Formula; Method; Activated dopant concentration at the surface [10¹⁹ cm⁻³]
Ga-doped Ge wafer (1×10¹⁷ at./cm³) with a 60 nm As-doped surface layer (1×10²⁰ at./cm³) after thermal processing at 700 °C for 0.004 sec; VASP (r2SCAN) with the Fermi model; 1.85